First-principles data

Compound	Symmetry	Functional	Remark	Result
NbMo$_4$	Fmmm, orthorhombic	HSE12s	-	mean density of states in a window of roughly ±0.4 eV centred on E$_F$ 0.401 states/eV per atom
MgNbN$_2$	R$\bar{3}$m, rhombohedral	DFT (PBEsol)	-	mean density of states in a window of roughly ±0.4 eV centred on E$_F$ 0.334 states/eV per atom; maximum zone-centre vibrational frequency of the computational cell 677.3 cm^-1
Ca$_3$Cd$_2$Al	P4/mmm, tetragonal	r2SCAN+SOC	-	mean density of states in a window of roughly ±0.4 eV centred on E$_F$ 0.531 states/eV per atom
CaZn$_2$Al$_2$	Fmmm, orthorhombic	HSE12	-	mean density of states in a window of roughly ±0.4 eV centred on E$_F$ 0.292 states/eV per atom
Ca$_2$Au$_2$Ag$_2$SiGe$_3$	C2, monoclinic	DFT (PBEsol)	-	mean density of states in a window of roughly ±0.4 eV centred on E$_F$ 0.302 states/eV per atom; maximum zone-centre vibrational frequency of the computational cell 370.2 cm^-1; energy of mixing ΔE$_{mix}$ (reference states: CaAuAgGe$_2$ and CaAuAgSi$_2$, both in space group I$\bar{4}$m2) -0.542 meV per atom
ZrSiTe	P4/nmm, tetragonal	SCAN+rVV10	-	mean density of states in a window of roughly ±0.4 eV centred on E$_F$ 0.216 states/eV per atom
Al$_2$SbAs	P4/mmm, tetragonal	rev-vdW-DF2	-	mean density of states in a window of roughly ±0.4 eV centred on E$_F$ 0.463 states/eV per atom; maximum zone-centre vibrational frequency of the computational cell 269.3 cm^-1
TiMn$_3$Au$_8$	Immm, orthorhombic	DFT (PBEsol)	doubtful: it relaxed to a cell whose proportions differ from the given one's by over 8%	mean density of states in a window of roughly ±0.4 eV centred on E$_F$ 0.435 states/eV per atom; spin polarization P close to the Fermi level 14.51 %; maximum zone-centre vibrational frequency of the computational cell 228.0 cm^-1; largest atomic spin magnetic moment 3.954 μB; energy of mixing ΔE$_{mix}$ (reference states: MnAu$_2$ and TiAu$_2$, both in space group I4/mmm) 8.941 meV per atom
Y4Hf3ZrP4	C2/m	DFT (PBEsol)	-	mean density of states in a window of roughly ±0.4 eV centred on E$_F$ 0.802 states/eV per atom; shear modulus (VRH average) 63.26 GPa; Young's modulus E in the Hill approximation 159.1 GPa; ν$_H$ 0.258; longitudinal wave velocity of the polycrystalline aggregate 5.026 km s⁻¹; transverse elastic wave velocity in the polycrystal 2.872 km s⁻¹
CaInSn4	C2/m	optB88-vdW	-	mean density of states in a window of roughly ±0.4 eV centred on E$_F$ 0.461 states/eV per atom
Al4Sb3N	Cm	r2SCAN meta-GGA	-	mean density of states in a window of roughly ±0.4 eV centred on E$_F$ 0.189 states/eV per atom
AgScAu$_2$Si$_2$	Amm2, orthorhombic	r2SCAN meta-GGA	-	mean density of states in a window of roughly ±0.4 eV centred on E$_F$ 0.272 states/eV per atom; maximum zone-centre vibrational frequency of the computational cell 341.1 cm^-1